Simulation summary

Crystal; Symmetry; System; Method; Remark; Result
Ba5In4Bi5 (001); P4nc; -; r²SCAN; on the Ba side of (001), N next to Ba, H to Ba and Bi; "r2SCAN NH3* dissociation barrier 1.14 eV; r2SCAN activation energy for NH3 dissociation from the gas phase 0.58 eV; r2SCAN energy of NH3 fragments coadsorbed on neighboring sites -0.06 eV; r2SCAN TS energy for NH3 dissociation relative to the gas-phase molecule and clean surface 0.576 eV"
CdIn2GeAs4; I-4; (102) surface; r²SCAN; on the first side of (102), N next to Ge, H to As; "r2SCAN NH3* dissociation barrier 0.94 eV; r2SCAN TS energy for NH3 dissociation relative to the gas-phase molecule and clean surface -0.192 eV; r2SCAN energy of NH3 fragments coadsorbed on neighboring sites -0.61 eV"